DFT results

At the rev-vdW-DF2 level, solid GeH4 (molecular crystal, space group P212121, 4 formula units per primitive cell) shows a shortest intermolecular Ge-Ge contact of 4.20 Å, a shortest intermolecular Ge-H contact of 3.37 Å and a shortest intermolecular H-H contact of 2.56 Å.